{"formula": "3C-SiC", "sg": "F-43m", "case": "Rh on Si's site, in its lowest form at each charge", "xc": "DD-r2SCAN", "remark": "not checked against measurements", "transition level above valence band (+1/0) [eV]": 1.84, "pressure coefficient of the transition level's height above the valence band (+1/0) [meV/GPa]": 6, "pressure coefficient of the transition level's depth below the conduction band (+1/0) [meV/GPa]": -8}